DFT results

r²SCAN run on Ta2Nb10RhAu3 in Pmmm finished: net spin moment = 0.00 μ_B/atom
r²SCAN run on Zr4Rh2N in Fd-3m finished: net spin moment = 0.00 μ_B/atom